Compound, System, Functional, Length of the newly formed Cu–N bond in the product [Å]
β-Si3N4(0001) with 6.0 NH2 and 6.0 NH per nm², "reaction N-H* + [Cu(iPr-amd)]2 → N-Cu2(iPr-amd)* + HiPr-amd (first ligand exchange; iPr-amd = N,N'-diisopropylacetamidinato), 1.50 nm² cell", r2SCAN+rVV10, 1.84